First-principles data

Crystal & Symmetry & Theory & Result \\
\hline
K$_{4}$MgZnSn$_{2}$ & Pmma, orthorhombic & HSE06 under pressure (with r2SCAN's cells and pressures) & HSE06 band gap volume deformation potential -0.19 eV; volume deformation potential a$_{V}$ of the smallest direct HSE06 gap -0.18 eV \\
CrTi$_{2}$O$_{6}$ & C2/c, monoclinic & DFT (PBE) & formation energy per atom -2.62 eV per atom \\